Computed values

amorphous In-Ga oxide (In:Ga = 1:5), O atom (of a hydroxyl; neighbours Ga at 1.88 Å (which has 5 O), Ga at 1.95 Å (6 O); H at 1.004 Å; 1.0 Å from the defect) at interstitial H (charge -1; as a hydroxyl; nearest metals Ga at 2.3 Å, Ga at 2.4 Å, In at 2.6 Å, Ga at 2.8 Å and Ga at 3.0 Å) by HSE06 on r2SCAN geometries (remark: such values missed their lab check; a learned potential made the glass; metals trap two of the electrons, and in HSE06 such forms are almost never as stable as charge +1) -> nuclear quadrupole coupling constant C_Q of ¹⁷O 5.61 MHz, asymmetry ηQ of the quadrupole coupling tensor 0.51
amorphous In-Ga-Zn oxide (In:Ga:Zn = 4:2:3), O atom (bonded to 1 Ga and 2 Zn; to 1 Ga and 3 Zn without the defect; 3.26 Å from the defect) at an O vacancy (charge +2; the missing O was bonded to 1 In, 1 Ga and 2 Zn; nearest metals Zn at 2.3 Å, Zn at 2.3 Å, Ga at 2.9 Å, Ga at 3.2 Å and In at 3.7 Å) by r2SCAN (remark: such values missed their lab check; a learned potential made the glass; includes a lasting rearrangement of the glass) -> nuclear quadrupole coupling constant C_Q of ¹⁷O 5.16 MHz, asymmetry ηQ of the quadrupole coupling tensor 0.64